{"formula": "MoSe2/WSe2/MoSe2 trilayer with AbA BcB AbA stacking (bottom to top)", "case": "sites lettered from the bottom, anions in capitals, strained to a common lattice", "xc": "rev-vdW-DF2", "remark": "not checked against measurements", "in-plane lattice parameter a [angstrom]": 3.296, "interlayer binding energy E_b per interface [meV/Å²]": 22.37, "out-of-plane potential difference (top minus bottom, in vacuum) [mV]": 0.0, "2D sheet polarization normal to the plane (positive toward the top) [pC/m]": 0.000}
{"formula": "hydroxylated (-111) surface of monoclinic HfO2 with 2.3 terminal OH/nm² and 2.3 bridging OH/nm²", "case": "band of the bend of OH bonded to Hf (one mode per cell) at the reacting site before the step O-H* + SiMe3Cl → O-SiMe3* + HCl, 1.3 nm² cell", "xc": "r2SCAN+rVV10", "remark": "not checked against measurements", "I_IR per cell (E ⊥ surface) [km/mol]": 26}
{"formula": "an adlayer of CH3CH(CH2)CH3 on Al/Rh-terminated RhAl(110)", "case": "1.01 nm² cell", "xc": "rev-vdW-DF2", "work function Φ at 4.9 nm⁻² [eV]": 4.12, "mean atoms-in-molecules (Bader) net charge per adsorbate at 4.9 per square nanometre [e]": -0.30, "work function Φ at 5.9 nm⁻² [eV]": 4.03, "mean atoms-in-molecules (Bader) net charge per adsorbate at 5.9 per square nanometre [e]": -0.30}
{"formula": "amorphous multicomponent oxide with In, Ga and Zn cations in a mole ratio of 3:1:2", "case": "Ga atom (with a share of the trapped electrons; neighbours O at 1.82, 1.94 and 1.96 Å; nearest metal Zn at 2.42 Å; 1.76 Å from the defect) at an O vacancy (charge 0; the missing O was bonded to 1 In, 1 Ga and 2 Zn; nearest metals Ga at 1.8 Å, Zn at 1.9 Å, Zn at 2.4 Å, In at 2.5 Å and In at 3.4 Å)", "xc": "HSE06 ΔSCF on r2SCAN geometries", "remark": "not checked against measurements; a learned potential made the glass", "Ga 2p core-level binding energy shift relative to the Ga average in the defect-free film [eV]": -0.63}
{"formula": "gas-phase reaction Pt(tfac)2 → Pt(tfac) + tfac", "case": "tfac: trifluoroacetylacetonato", "xc": "r2SCAN-D4//PBE0-D3(BJ)", "remark": "not checked against measurements", "BDE at 298 K [kJ/mol]": 483.9}
{"formula": "reaction TaBr5(g) + SiH4(g) → Ta(SiH3)Br4(g) + HBr(g)", "xc": "PBE0-D3(BJ)//ωB97X-D3(BJ)", "remark": "not checked against measurements", "activation enthalpy at 298 K relative to the separated reactants on the singlet surface [kJ/mol]": 117.9}
{"formula": "substitutional Cu on the Nb site in amorphous NbN", "case": "mean over sites", "xc": "PBEsol on r2SCAN geometries", "remark": "not checked against measurements; a learned potential made the glass", "site-substitution energy against elemental bulk Cu and Nb [eV]": 2.61}
{"formula": "Mo(110) surface with a 1/2 ML (2×1) oxygen overlayer in threefold sites", "case": "surface Mo atom (bonded to O and 10 Mo, and to S of the adsorbate; 1.1 Å below the adsorbate-free surface's top heavy atom) beside reacted EtSH (split into C2H5S (on Mo) and H (on Mo)), coverage 0.89 per nm²", "xc": "RPBE ΔSCF on r2SCAN+rVV10 geometries", "remark": "its lab check passed, but had no case like this; other products may be lower", "Mo 3d5/2 BE (vs. E_F, one-point calibration to experiment) [eV]": 228.07, "ΔE_B(Mo 3d5/2) relative to the substrate line [eV]": 0.17}